First-principles data

Formula & Space group & Functional & Elastic constant C44 [GPa] & Poisson's ratio (Hill average) & Longitudinal speed of sound in a polycrystal [km/s] & Transverse speed of sound in a polycrystal [km/s] & Elastic Debye temperature [K] \\
\hline
AgCu$_{2}$Sn & P4mm & PET-OMat-S (machine-learned potential) & 13.58 & 0.407 & 3.448 & 1.368 & 180.6 \\